Calculated properties

chalcopyrite AgGaS2 (I-42d), cadmium on the silver site, doped with 25% cadmium by PBEsol → lattice constant a 5.684 angstrom, average bond length at the dopant site (4 nearest neighbors) 2.544 angstrom
SnGe3Si8 (P1) by r2SCAN → lattice constant a 3.931 angstrom, b lattice parameter 6.500 angstrom, cell length c 10.42 angstrom
BiInSe2Te (R3m) by PBE+D3(BJ) → lattice constant a 4.163 angstrom, cell length c 28.34 angstrom, density 7.135 g/cc, mean nearest-neighbor separation 2.878 angstrom, mean layer spacing 9.447 angstrom
ordered Sc0.8In0.2N (C2/m), carbon on the nitrogen site (next to 2 In and 4 Sc), substituted fraction x = 1/15 by PBE → lattice constant a 10.66 angstrom, b lattice parameter 3.231 angstrom, cell length c 7.889 angstrom, average bond length at the dopant site (6 nearest neighbors) 2.285 angstrom, ΔV/V (per-atom volumes) 0.830 %
stannite Cu2CoSnS4, chromium on the cobalt site, substituted fraction x = 1/4 by r2SCAN → lattice constant a 5.400 angstrom, cell length c 10.73 angstrom, average bond length at the dopant site (4 nearest neighbors) 2.367 angstrom, ΔV/V (per-atom volumes) 1.040 %
Na2PdC2 (P-3m1), silver on the palladium site, substituted fraction x = 1/6 by r2SCAN → lattice constant a 4.437 angstrom, cell length c 5.254 angstrom, average bond length at the dopant site (2 nearest neighbors) 2.017 angstrom, ΔV/V (per-atom volumes) 0.282 %
BeZnSe2 (I-42d), Al substituting for Zn, 1 in 8 by PBE → lattice constant a 5.514 angstrom, cell length c 10.73 angstrom, average bond length at the dopant site (4 nearest neighbors) 2.510 angstrom, ΔV/V (per-atom volumes) 0.682 %
ordered Cd0.4Zn0.6S0.6Se0.4 (Cm), phosphorus on the sulfur site (next to 4 Zn), substituted fraction x = 1/9 by PBE → lattice constant a 7.003 angstrom, b lattice parameter 4.042 angstrom, cell length c 16.93 angstrom, average bond length at the dopant site (4 nearest neighbors) 2.361 angstrom, ΔV/V (per-atom volumes) 0.126 %